{"compound": "Co1 O6 Sr2 Tc1(1 0 0) surface", "space_group": "I4/m, no. 87", "system": "8.2 Å film", "method": "N12", "remark": "not the ground state", "DOS within ~0.2 eV of E_F [states/eV per atom]": 0.419, "spin polarisation in the vicinity of the Fermi level [%]": -95.66, "maximum local spin moment [μ_B]": 2.394}